Calculated properties

| Crystal | Symmetry | Case | Functional | Result |
|---|---|---|---|---|
| orthorhombic Ga2YN3 | Immm | - | DFT-PBE | volume 11.6 Å3/atom |
| orthorhombic NbCu3Se2S2 | Cmm2 | -0.5% biaxial strain in the (001) plane | DFT (LDA) | hole effective mass mh* harmonically averaged over directions 0.637 mₑ |
| perovskite potassium zinc fluoride | Pm-3m | - | GW (G0W0 from PBE) | calculated minimum direct band gap 8.907 eV |
| In5P2As3 | Imm2 | - | PET-MAD-S 1.6+D3(BJ) (machine-learned potential) | polycrystalline shear modulus in the Voigt-Reuss-Hill approximation 26.08 GPa; Young's modulus (Voigt–Reuss–Hill average) 68.50 GPa; Poisson's ratio (Hill) 0.313; empirically predicted hardness HV 3.939 GPa; longitudinal sound velocity vl (polycrystalline) 4.248 km/s; speed of sound (shear waves, polycrystal) 2.216 km/s |